Computed values

According to r2SCAN, the Va_O[0] defect in GaRh2O6 (P42/mnm, No. 136) (under oxygen-rich conditions) has a defect formation energy of 2.32 eV. At the r2SCAN level, the Va_O[0] defect in Sr2IrTaO6 (P21/c, No. 14) (under oxygen-rich conditions) shows a defect formation energy of 4.65 eV. At the r2SCAN level, the Va_O[0] defect in LiZnVO4 (R3, No. 146) (under oxygen-rich conditions) shows a defect formation energy of 4.80 eV. At the r2SCAN level, the Va_Cd[0] defect in Cd3ZnP8 (P21, No. 4) (under cadmium-rich conditions) shows a defect formation energy of 2.95 eV. At the r2SCAN level, a neutral Ge vacancy in NaGeB3O7 (Pna21) (Ge-rich) shows a defect formation energy of 8.63 eV. At the r2SCAN level, the Va_Zn[0] defect in Zn3OH2(OH)2 (Imm2, No. 44) (under zinc-rich conditions) shows a defect formation energy of 0.04 eV. At the r2SCAN level, the Va_O[0] defect in Mn3Nb8O16 (Pmna, No. 53) (under oxygen-rich conditions) shows a defect formation energy of 5.41 eV. According to r2SCAN, the Va_Mg[0] defect in Mg2Ir5BeB2 (P4/mbm, No. 127) (under magnesium-rich conditions) has a defect formation energy of 3.14 eV.